{"compound": "tetragonal Sr4Ag4TeS3Br4", "space_group": "I4mm", "method": "PET-OMAD-S (machine-learned potential)", "enthalpy of formation [eV per atom]": -1.24}
{"compound": "monoclinic Pt2Co4NiIr3Al10", "space_group": "Cm", "method": "GGA-PBEsol", "enthalpy of formation [eV per atom]": -0.76}